When cyclo[CCH2CH(O)CHCHCH](ads) + O(ads) → cyclo[CCHCH(O)CHCHCH](ads) + OH(ads) on Mo(110) is calculated with harmonic transition-state theory on RPBE//rev-vdW-DF2, the log10 of the forward rate constant in s⁻¹ (200 °C, per site at unit coverages) is -0.9, the log10 of the forward rate constant in s⁻¹ (300 °C, per site at unit coverages) is 1.6, the log10 of the forward rate constant in s⁻¹ (400 °C, per site at unit coverages) is 3.4 and the log10 of the backward rate constant in s⁻¹ (300 °C, per site at unit coverages) is 8.3.
We ran harmonic transition-state theory on rev-vdW-DF2 on the reaction BH3* → BH2* + H* on Ru(10-15) (remark: this method missed its lab check on barriers) and found that its log10 of the forward rate constant in s⁻¹ (200 °C) is 13.0, its log10 of the forward rate constant in s⁻¹ (300 °C) is 13.0, its log10 of the forward rate constant in s⁻¹ (400 °C) is 13.1, its log10 of the backward rate constant in s⁻¹ (300 °C, per site at unit coverages) is 8.5 and its log10 of the reaction probability per collision from the gas (300 °C) is 0.0.